DFT results

formula & space group & system & theory & result \\
\hline
LiPtTe & F-43m & - & r2SCAN+rVV10 & bulk elastic modulus 93 GPa \\
BaFeN3 & Cmcm & - & HSE06 & calculated direct gap E_g^dir 1.73 eV \\
HfZr6TaN8 & Fm-3m & - & PBEsol & modulus of rigidity (G) 162 GPa; modulus of elasticity 408 GPa \\
TlMg3PdV3O12 & C2/c & temperature: 300 & Boltzmann equation in PET-MAD, on a structure that the potential relaxed and DFT didn't & direction-averaged lattice thermal conductivity at 300 K from the phonon BTE with a machine-learning interatomic potential 2.37 W/m-K; lattice contribution to the thermal conductivity at 300 K, maximum over all directions (Boltzmann transport, machine-learnt potential) 2.61 W/m-K; lattice contribution to the thermal conductivity at 300 K, minimized over direction (Boltzmann equation, ML interatomic potential) 2.19 W/m-K; κ_ph anisotropy ratio (max/min, 300 K, MLFF + BTE) 1.19; directionally averaged lattice thermal conductivity κ_L of the isotopically pure crystal at 300 K from the phonon BTE with an ML potential 2.39 W/m-K; average phonon linewidth as a percentage of frequency at 300 K from a BTE calculation with a machine learning potential (MLP) 2.00 % \\